Simulation summary

Task: estimate the r²SCAN ΔSCF on r²SCAN+rVV10 geometries result for a surface Ru atom (bonded to 9 Ru, and to N of the adsorbate; level with the adsorbate-free surface's top heavy atom) beside intact adsorbed imidazole on pristine ruthenium (0001) substrate (coverage 0.99 per nm²) (remark: its lab check passed, but had no case like this).
Answer: binding energy of the Ru 3d5/2 photoemission line (zero at the Fermi level, calibrated using one measured line) 279.84 eV, binding energy offset of the ruthenium 3d5/2 photoemission peak from the substrate's own peak -0.15 eV, Ru 3d5/2 BE shift from the substrate line (initial-state part only) -0.14 eV and core-hole screening contribution to the Ru 3d5/2 BE shift relative to the substrate signal -0.01 eV

Q: What does RPBE ΔSCF on r²SCAN+rVV10 geometries give for a Ru atom (in C12H13Ru; bonded to 7 C, and to 2 Al and Ru of the surface) of reacted (benzene)(1,3-cyclohexadiene)ruthenium (split into C12H13Ru (on Al and Ru) and H (on Ru)) on bare RuAl(110) surface (coverage 1.00 per nm²) (remark: its lab check passed, but had no case like this; its calibration, in a metal, may not carry over; other products may be lower; less sure for a transition metal in a compound)?
A: The binding energy of the Ru 3d5/2 photoemission line (zero at the Fermi level, calibrated using one measured line) is 279.84 eV.